Computed values

Na₄Li(SO₄)₂F in I4̄, no. 82 by HSE -> volume 12.7 Å³ per atom
Sc2Sb in P4/nmm by r²SCAN -> bulk modulus 77 GPa